DFT results

crystal	symmetry	case	method	remark	result
Cl<sub>2</sub>Pb<sub>2</sub>Te	#166	-	rVV10	-	formation energy -0.93 eV atom⁻¹
α-tin monosulfide	#62	(100) biaxial strain, ε<sub>∥</sub> = +3%, ε<sub>⊥</sub> = 0	DFT-r2SCAN	-	E(ε) − E(0) 10.42 meV atom⁻¹; average in-plane normal stress (+ tensile, − compressive) 2.066 GPa
magnesium cadmium oxide Mg<sub>6</sub>CdO<sub>7</sub>	#166	-	DFT-HSE06	-	computed direct gap E<sub>g</sub>,dir 4.097 eV
HRhS<sub>2</sub>	#31	(010) biaxial strain, ε<sub>∥</sub> = +2%, ε<sub>⊥</sub> = 0	HSE06+D3	-	computed direct gap E<sub>g</sub>,dir 1.693 eV; E(ε) − E(0) 7.770 meV atom⁻¹; average in-plane normal stress (+ tensile, − compressive) 3.957 GPa
AuBaGeSi<sub>2</sub>	#107	-	DFT-PBEsol	-	ρ(300 K) 17.2 micro-ohm cm
scandium bismuth telluride Sc<sub>4</sub>Bi<sub>3</sub>Te	#65	-	PET-MAD-S 1.6 (machine-learned potential)	-	G<sub>Hill</sub> 32.11 GPa; modulus of elasticity (Hill average) 81.45 GPa; ν (Hill average) 0.268; longitudinal sound velocity v<sub>l</sub> (polycrystalline) 3.749 km s⁻¹; transverse acoustic velocity v<sub>T</sub> in polycrystalline form 2.110 km s⁻¹; Debye characteristic temperature from elastic data 233.3 K
CdMg<sub>2</sub>Se<sub>2</sub>Te	#36	-2% [100] uniaxial strain	DFT-r2SCAN	-	softest optical mode frequency at q = 0 (negative if unstable) 41.00 cm-1; mean clamped-ion dielectric constant 5.164; static refractive index n(0) averaged over directions 2.272
hafnium gallium silicide Hf<sub>4</sub>GaSi	#97	-	DFT-PBEsol	-	density of states N(E) averaged over approximately E<sub>F</sub> ± 0.4 eV 0.805 states/eV per atom
Ti4AuInN2	P-6m2	-	r2SCAN+SOC	doubtful: it includes the strain energy of another functional's geometry	formation energy -1.23 eV atom⁻¹
TaMo4VC3	P3m1	-	PET-OMat-S (machine-learned potential)	-	G<sub>Hill</sub> 123.6 GPa; modulus of elasticity (Hill average) 317.1 GPa; c<sub>11</sub> 444.8 GPa; c<sub>12</sub> 127.2 GPa; c<sub>13</sub> 157.8 GPa; c<sub>33</sub> 414.5 GPa
lithium calcium cobalt hydride LiCaCoH<sub>6</sub>	#216	-	DFT-PBEsol	without LO-TO splitting	highest optical phonon frequency at Γ 1888 cm-1
Mg<sub>6</sub>Rh<sub>2</sub>Pd intermetallic	#164	-	DFT-r2SCAN	-	density of states N(E) averaged over approximately E<sub>F</sub> ± 0.2 eV 0.260 states/eV per atom